DFT results

- Al3GaIn4Sb8 [R3m, rhombohedral], substitutional Cd impurity at the In site (site 1 of 2), 1 out of 8: GAM (remark: doubtful: it includes the strain energy of another functional's geometry) substitution energy 0.5 eV
- CoTiSi [P31m, trigonal], substitutional Lu impurity at the Ti site, 1 out of 9: DFT (r2SCAN) substitution energy 0.8 eV
- AgRuY2C [P4/mmm, tetragonal], substitutional La impurity at the Y site, 1 out of 12: r²SCAN+SOC (remark: doubtful: it includes the strain energy of another functional's geometry) substitution energy 0.5 eV
- GaB5P6 [P1, triclinic], substitutional Si impurity at the B site (site 3 of 5), 1 out of 10: PET-MAD-S 1.6 (machine-learned potential) substitution energy 0.6 eV
- stannite-type SnHgCu2Se4, substitutional In impurity at the Sn site, 1 out of 5: r²SCAN+SOC (remark: doubtful: it includes the strain energy of another functional's geometry) substitution energy -0.6 eV
- VNi2Si3 [R3m], As substituting for Si (site 2 of 3), 1 in 12: PET-OMAD-S (machine-learned potential) substitution energy 0.9 eV
- WSn3S4Se4 [R3m], Cl substituting for S (next to 3 Sn), 1 in 8: r²SCAN+SOC (remark: doubtful: it includes the strain energy of another functional's geometry) substitution energy -1.3 eV
- ZnPt6Sc [P4/mmm, tetragonal], substitutional Ag impurity at the Zn site, 1 out of 4: DFT (r2SCAN) substitution energy 1.7 eV
- Sn4Si4C5Ge3 [P1], Al substituting for Si (site 2 of 4), 1 in 8: MACE-MPA-0 (machine-learned potential) substitution energy -0.1 eV
- chalcopyrite MgSiAs2, substitutional Ag impurity at the Si site, 1 out of 16: vdW-DF2 substitution energy 2.1 eV
- Sn3Ag5Pd4 [P3m1, trigonal], substitutional In impurity at the Sn site (next to 6 Ag and 6 Sn), 1 out of 12: PET-OMat-S (machine-learned potential) substitution energy -0.2 eV
- BiSb3S6 [P21/m], Hg substituting for Sb (site 1 of 3), 1 in 12: MACE-MPA-0 (machine-learned potential) substitution energy 0.5 eV
- Zr3GeO8 [I-42m], Pd substituting for Ge, 1 in 4: DFT (r2SCAN) substitution energy 6.3 eV
- Hf3Zr4TiN8 [R-3m], O substituting for N (next to 3 Hf and 3 Zr), 1 in 16: DFT (PBEsol) substitution energy -1.2 eV
- Zn4PtMg5 [P4/mmm, tetragonal], substitutional Al impurity at the Mg site (next to 6 Mg and 8 Zn), 1 out of 20: r²SCAN+SOC (remark: doubtful: it includes the strain energy of another functional's geometry) substitution energy 0.3 eV
- Hf4SbAs2P [P-6m2], Ag substituting for Sb, 1 in 4: DFT (r2SCAN) substitution energy 2.2 eV
- Ni4PdV [F-43m, cubic], substitutional Zn impurity at the Pd site, 1 out of 4: hybrid DFT (HSE06) substitution energy 0.0 eV
- AgSc2Si2 [P4/mbm, tetragonal], substitutional Zr impurity at the Sc site, 1 out of 12: BEEF-vdW (remark: doubtful: it includes the strain energy of another functional's geometry) substitution energy -0.1 eV
- Al5In3P8 [R3m, rhombohedral], substitutional Ni impurity at the Al site (site 4 of 5), 1 out of 20: MACE-MPA-0 (machine-learned potential) substitution energy 1.6 eV
- Ti4C2GeSn [P-6m2, hexagonal], substitutional Zn impurity at the Sn site, 1 out of 4: hybrid DFT (HSE06) substitution energy -0.2 eV
- RuO2 [Pa-3], V substituting for Ru, 1 in 8: SOGGA substitution energy -3.1 eV
- SnAl2ZnN4 [Pm, monoclinic], substitutional Bi impurity at the Sn site, 1 out of 4: DFT (r2SCAN) substitution energy 2.9 eV
- Sn2CdPbSe4 [P-1, triclinic], substitutional Al impurity at the Pb site, 1 out of 4: hybrid DFT (HSE06) substitution energy 0.1 eV
- Zn4KP3 [R-3m, rhombohedral], substitutional As impurity at the P site (6-fold site), 1 out of 12: DFT-LDA (remark: doubtful: it includes the strain energy of another functional's geometry) substitution energy 0.1 eV
- YSc5InN7 [R3m], Ti substituting for Sc (site 2 of 5), 1 in 15: hybrid DFT (HSE06) (remark: doubtful: it includes the strain energy of another functional's geometry) substitution energy 0.8 eV
- Ta5Si3 [Fmmm, orthorhombic], substitutional Fe impurity at the Si site (10-fold site), 1 out of 12: DFT (r2SCAN) substitution energy 2.0 eV
- rhombohedral LaAlO3 [R-3c], As substituting for O, 1 in 24: MACE-MPA-0 (machine-learned potential) substitution energy 9.8 eV
- Co4Rh2Ir [C2/m, monoclinic], substitutional Ag impurity at the Rh site, 1 out of 10: DFT (PBEsol) substitution energy 1.2 eV
- Zn4Cu3Ti [P4/mmm, tetragonal], substitutional Ag impurity at the Cu site (site 2 of 3), 1 out of 12: DFT (PBEsol) substitution energy 0.2 eV
- Y3Ca [P-6m2, hexagonal], substitutional Zr impurity at the Y site (next to 12 Y), 1 out of 27: r²SCAN+D3(BJ)-ATM (remark: doubtful: it includes the strain energy of another functional's geometry) substitution energy 0.3 eV
- Ba5V5O14 [P-3m1], C substituting for O (2-fold site), 1 in 14: WC (remark: doubtful: it includes the strain energy of another functional's geometry) substitution energy 6.3 eV
- AlPt2 [Fm-3m, cubic], substitutional Ir impurity at the Pt site, 1 out of 16: MACE-MPA-0 (machine-learned potential) substitution energy 0.9 eV